First-principles data

Crystal & Space group & Case & Functional & Remark & Result \\
\hline
SiO2 & P3121 & cleavage on the (10-10) plane, α-quartz structure, cut between atomic planes 0.61 Å apart, with Si outermost on one side and O on the other & r2SCAN & on a k-mesh that may miss the band edges & calculated band gap at a rigid opening of 1.05 Å 0.83 eV; calculated band gap at a rigid opening of 1.4 Å 0.84 eV; calculated band gap at a rigid opening of 1.9 Å 0.00 eV; calculated band gap at a rigid opening of 2.6 Å 0.28 eV; calculated band gap at a rigid opening of 3.6 Å 0.03 eV \\
aqueous [Rh(NH3)2(H2O)4]³⁺ & - & octahedral, singlet & ωB97M-V/SMD//B3LYP-D4 with no outer waters & - & Wiberg bond order between rhodium and the ammonia nitrogen 0.53; lowest Rh–OH2 Wiberg bond index 0.28; maximum rhodium–water bond order (Wiberg) 0.35 \\
ordered AlSb$_{0.75}$As$_{0.25}$ & P$\bar{4}$3m & point defect $\mathrm{Au_{i}}$, an ordered alloy & DD-RSH-CAM & a lower state may be missing; a charge may not be stable; this method missed its lab check on levels & zero-phonon line for hole capture in charge state 0 1.05 eV; d$_{FC}$ (hole capture, initial charge state 0) 0.10 eV; mean phonon energy ħω for hole capture at q = 0 24 meV; classical hole capture barrier (q = 0) 2.24 eV; photoluminescence peak energy for radiative recombination of a valence-band hole with the defect in charge state 0 0.95 eV; full width at half maximum of the emission band at 300 K for hole capture at charge 0 0.18 eV \\
isolated Ir adatom on an (210)-oriented fcc Ir surface & - & ideal cut & r2SCAN & not checked against measurements; this ideal face wouldn't be stable in equilibrium & bulk-referenced formation energy -0.20 eV \\